We ran ωB97X-D3(BJ) on gaseous Te(NH2)(NEt2)⁻ (doublet, anion of: amido(diethylamido)tellurium) and found that its smallest tellurium–nitrogen internuclear separation (central atom to ligand) is 2.212 Å, its max. central atom-ligand distance d(Te-N) is 2.251 Å and its nitrogen–tellurium–nitrogen angle is 150 deg.